RhCu5 (space group No. 12)
functional: r²SCAN
formation energy from the elements: 0.01 eV per atom

SrLaSi4N7 (space group No. 186)
functional: r²SCAN
La quadrupolar coupling magnitude: 27.3 MHz
highest pure quadrupole resonance frequency of lanthanum: 5.84 MHz

NbFe4Al3 (space group No. 123)
functional: r²SCAN
magnetic moment: 0.00 μB/atom

LaIrAs (space group No. 194)
functional: r²SCAN
real part of the dielectric constant at a wavelength of 633 nm: 1.5
dielectric loss factor ε″ at 633 nm wavelength: 10